Simulation summary

amorphous indium gallium oxide (In:Ga = 1:1 in atomic ratio) with interstitial hydrogen, model 4 (180 atoms/cell) / r2SCAN meta-GGA (remark: a learned potential made the glass; not checked against measurements) / E_mean over all O sites − E_min (lowest found), charge state +1 1.08 eV / σ(E) across all O sites at charge +1 0.43 eV
amorphous InGaZnO4 (cooled at 3 K/ps), H atom (neighbours Ga at 1.61 Å (which has 4 O), In at 2.03 Å (5 O); nearest O at 2.48 and 2.65 Å) at an O vacancy holding one H (charge +1; as H on metal; the missing O was bonded to 1 In and 2 Ga; nearest metals Ga at 1.5 Å, Ga at 2.0 Å, In at 2.5 Å, In at 3.2 Å and Ga at 3.6 Å) / r2SCAN meta-GGA (remark: such values missed their lab check, which had only other elements; a learned potential made the glass; includes a lasting rearrangement of the glass) / NQCC C_Q for ²H 0.092 MHz / quadrupole asymmetry parameter η 0.09
TiN(100) (clean surface), reaction Ru(chd)(CO)3 → Ru(chd)(CO)2* + CO* (Ru(chd)(CO)3 = tricarbonyl(1,3-cyclohexadiene)ruthenium) at a full inhibitor layer of acetic acid (bound by AcOH → C2H3O2* + ½ H2; 5.6 per nm²), A = 1.78 nm², P = 10 Pa / transition-state theory on r²SCAN+rVV10 (remark: not checked against measurements; from a constrained structure, not a true saddle; its electronic state is in doubt; with estimated vibrations) / Arrhenius activation energy for reaction from the adsorbed state (250 °C) 3.51 eV / base-10 logarithm of the Arrhenius A factor for reaction from the adsorbed precursor state in s⁻¹ at 250 °C 11.3 / base-10 logarithm of the unimolecular rate constant from the adsorbed state in s⁻¹ at 250 °C -22.4
Si(001)-(2×1):H with rebonded SB steps, reaction SiHCl3(g) + H* → SiHCl2* + HCl(g) (exchange with a surface group; the two bonds swap partners) at a surface Si atom that is rebonded to a step, slab model with a 4.73 nm² lateral cell / HSE06-D3(BJ)//r²SCAN+rVV10 (remark: not checked against measurements) / reactant adsorption energy (negative if bound) -0.48 eV / reaction energy ΔE, separated reactants → separated products 0.28 eV / energy of the adsorbed products relative to the separated reactants, before desorption 0.04 eV / energy of desorption of the gaseous product 0.23 eV
interstitial oxygen in an m-ZrO2(010) stack contacted on both sides by TiN(001) electrodes, located in the electrode at a distance of 4.1 Å from interface #1, areal concentration 9.2×10¹³ cm⁻² / r2SCAN meta-GGA (remark: one site in one model; the defect moves or rebonds away from this site; only metastable here; only its sign was checked against measurements) / electron barrier shift (positive for an increase in effective work function) 0.02 eV
one gallium atom incorporated on the molybdenum sublattice of tetragonal MoSi2 at 1.1 Å below the silicon-terminated (112) face, Ga moves off-site on relaxation / RPBE on rescaled rev-vdW-DF2 geometries (remark: the same calculation in rev-vdW-DF2 missed its lab check on pure metals) / substitution energy of Ga for Mo (Ga referenced to gas-phase GaH3 minus 3/2 H2, Mo to solid Mo) 1.48 eV / E_segr from a like site at 5.0 Å depth to this site (negative if exothermic) -1.01 eV
3C-SiC (F-43m), Ag migration by the interstitial mechanism, path: the lowest for long-range travel, charge +1 / GGA-PBEsol (remark: a rival form or path lies close; not checked against measurements) / migration volume (positive if pressure raises the barrier) 0.4 Å³ / strain derivative of the migration barrier for biaxial strain in the (001) plane (tensile positive), minimum over orientations -22 meV/% / dE_m/dε for in-plane biaxial strain, (001) plane (ε > 0 in tension, max. over orientations) 1 meV/% / minimum strain derivative of the migration barrier over orientations, uniaxial stress along [110] (tensile strain positive) -135 meV/% / upper limit over orientations of the slope of hopping barrier versus tensile strain, uniaxial loading along [110] 111 meV/%
monoclinic (P21/c) HfO2 with Ta on 6.25% of the cation sites and N on 3.12% of the anion sites, stress-free, one quasi-random Hf30Ta2O62N2 cell / r²SCAN+rVV10 (remark: not checked against measurements) / ⟨ε∞⟩ 4.74
SrBi3 (Pm-3m), DFT-r2SCAN optimised crystal structure / LAK + Boltzmann transport with a constant mean free path (remark: not checked against measurements; without dispersion, so weakly bound layers or chains may lie too far apart) / transverse ordinary magnetoresistance Δρ/ρ0 (three-axis mean, B × mean free path = 100 T·nm) 1.7 % / transverse ordinary magnetoresistance Δρ/ρ0 (three-axis mean, B × mean free path = 1000 T·nm) 41 % / orbital Δρ∥/ρ0 averaged over three axes at Bℓ = 100 T·nm 0.73 % / orbital Δρ∥/ρ0 averaged over three axes at Bℓ = 1000 T·nm 12 %
hydroxylated monoclinic HfO2(-111) surface (2.3 terminal OH/nm², 2.3 bridging OH/nm²), C atom (in C6H17HfN2O; bonded to 2 H, N and C; one of 2 alike) of the adsorbed product of the step O-Hf(NEtMe)3* + H2O → O-Hf(NEtMe)2(OH)* + HNEtMe (earlier: Hf(NEtMe)4 binds at O-H and loses NEtMe as HNEtMe), coverage = 0.76/nm2 / PBEsol ΔSCF on r²SCAN+rVV10 geometries (remark: not checked against measurements; the product may have lower forms) / C 1s binding energy shift relative to C bonded to 2 H, N and C in gas-phase Hf(NEtMe)4 -0.08 eV
W2C (P-31m), Ni migration by the interstitial mechanism / HSE06 on r²SCAN geometries (remark: not checked against measurements; a hybrid on so coarse a k-mesh is unreliable in a metal) / Em in the (001) plane 2.09 eV
adlayer of atomic Si on Si-terminated ZrSi2(021) (axes c < a < b), slab area 0.92 × 10⁻¹⁴ cm² per cell / rev-vdW-DF2 / work function for an areal density of 1.1 adsorbates per nm² 4.96 eV / average Bader charge per adsorbate at a coverage of 1.1 nm⁻² -0.11 e / work function for an areal density of 6.6 adsorbates per nm² 5.04 eV / average Bader charge per adsorbate at a coverage of 6.6 nm⁻² -0.14 e / work function for an areal density of 10.9 adsorbates per nm² 4.79 eV / average Bader charge per adsorbate at a coverage of 10.9 nm⁻² -0.04 e
an O vacancy with added 2 H near the interface of amorphous Al2O3 on amorphous InGa3Zn2O8, 0.3 Å into the amorphous InGa3Zn2O8 from interface 1 / HISS (remark: one site in one model; shallow levels aren't counted; the passivant doesn't stay bonded at the defect; a nearby site is lower; a lower state of another sort isn't counted; includes a wider rearrangement of the stack; its depth differs with its charge) / thermodynamically stable charge state with EF at the valence band maximum of amorphous InGa3Zn2O8 4 e / q(EF = E_CBM), a-InGa3Zn2O8 2 e
Hf5Rh2In4 (Pbam), r2SCAN structure, axes c < a < b / GGA-PBEsol / mean Fermi velocity vF 4.63 ×10⁵ m/s
amorphous In-Ga-Zn oxide (In:Ga:Zn = 1:3:2), In atom (bonded to 4 O; to 5 O without the defect; 3.51 Å from the defect) at an O vacancy holding two H (charge 0; as two H on metals; the missing O was bonded to 2 In, 1 Ga and 1 Zn; nearest metals In at 1.6 Å, Ga at 1.8 Å, Zn at 2.7 Å, In at 3.3 Å and Ga at 3.8 Å) / LAK on r²SCAN geometries (remark: such values missed their lab check, which had only other elements; a learned potential made the glass; the structure isn't a minimum in HSE06; includes a lasting rearrangement of the glass) / ¹¹⁵In C_Q -131 MHz
wurtzite ZnO (P6_3mc), lanthanum on the zinc site, defects of charge +1 at 1×10²⁰ cm⁻³, 300 K, single-mode relaxation time approximation, no scattering by free electrons or holes / r²SCAN + T-matrix and Boltzmann transport (remark: this method missed its lab check on dopants that give free carriers; the defect's scattering is probably a little low) / phonon frequency at 50% cumulative lattice thermal conductivity 2.8 THz / cutoff phonon mean free path for 50% accumulation of κ_lat 36 nm
amorphous Si3N4 with 4.3 NH2 and 4.3 NH per nm², carrying the product of N-H* + WF6 → N-WF5* + HF, reaction WF5* + H2 → WHF4* + HF, 1.16 nm² cell / rev-vdW-DF2//r²SCAN+rVV10 (remark: not checked against measurements; its edge-sharing tetrahedra may be unusually reactive; one patch of a glass that a learned potential made; the precursor's own reaction is doubtful; the slab has a lower form) / overall reaction energy, separated reactants to separated products 1.53 eV / annealed-surface reaction energy, separated reactants to separated products 1.36 eV
amorphous Ga-Zn-O with Ga:Zn = 1:2, Zn atom (bonded to 4 O; 3.92 Å from the defect) at interstitial H (charge -1; as H on metal; nearest metals Ga at 1.5 Å, Zn at 2.2 Å, Zn at 2.3 Å, Zn at 2.9 Å and Zn at 3.4 Å) / r2SCAN meta-GGA (remark: such values missed their lab check; a learned potential made the glass; usually not the lowest form at this charge) / ⁶⁷Zn NQCC (C_Q) -12.7 MHz / quadrupole asymmetry parameter η 0.62
the gas-phase dissociative ionization e⁻ + InHF2 → InHF⁺ + F + 2 e⁻ / r²SCAN-D4//ωB97X-D3(BJ) (remark: not checked against measurements) / thermochemical threshold at 0 K 12.49 eV
a parallel bilayer of InSe in AbbA BccB stacking, under a vertical pressure of 4 GPa, sites lettered from the bottom, anions in capitals / r²SCAN+rVV10 (remark: not checked against measurements) / valence band edge vs. the vacuum level above the top surface (at 0.19 of the way along Γ→K) -5.711 eV / contribution of layer 1 from the bottom to the valence band maximum 51 % / contribution of layer 2 from the bottom to the valence band maximum 49 % / CBM at Γ vs. vacuum (top surface) -4.393 eV / CBM weight on layer 1 from the bottom 46 % / CBM weight on layer 2 from the bottom 54 %
gaseous BCl(AsH3), name: (arsine)chloroboron / r²SCAN-D4//ωB97X-D3(BJ) (remark: not checked against measurements) / VDE (rearranged anion) 1.07 eV
GaAs (F-43m), fully relaxed (110)[001] shear deformation / r2SCAN meta-GGA / d(Ga–As) of the most stretched bond at shear strain γ = 17.5% 2.591 Å / d(Ga–As) of the most stretched bond at shear strain γ = 21% 2.630 Å / d(Ga–As) of the most stretched bond at shear strain γ = 24.5% 2.672 Å / d(Ga–As) of the most stretched bond at shear strain γ = 28% 2.723 Å / d(Ga–As) of the most stretched bond at shear strain γ = 31.5% 2.798 Å / d(Ga–As) of the most stretched bond at shear strain γ = 33.2% 2.841 Å
Hf_In with added H near the a-HfO2/a-In2O3 interface, 3.0 angstroms inside the In2O3 (amorphous) from interface 1 / r2SCAN meta-GGA (remark: one site in one model; includes a wider rearrangement of the stack; not checked against measurements) / H binding energy relative to interstitial H 4.9 Å into a-In2O3, positive if bound, EF at the VBM of a-In2O3 -0.31 eV
the aqueous cleavage of the Si-N bond of Si(NH2)(OH)2-NH2 (a cluster model of silicon nitride) by water, 3 further explicit waters, in pure water, associative path / ωB97M-V/C-PCM//B3LYP-D4 (remark: this method missed its lab check; in ωB97M-V/SMD it lies below a neighboring minimum, so is no barrier from that side) / G(TS3, 2 H transfers) − ΣG(isolated reactants) at 25 °C 53.7 kJ mol⁻¹